Simulation summary

r2SCAN meta-GGA gives monoclinic C4 Hf2 Ti3 (C2/m) a shear modulus of 156 GPa and a Young's modulus of 373 GPa.